Compound & Space group & Method & Mean interatomic distance between platinum and its 9 nearest neighbouring atoms [Å] \\
\hline
Pb$_2$AuPt$_5$La$_8$ & Fmm2, no. 42 & r²SCAN & 3.171 \\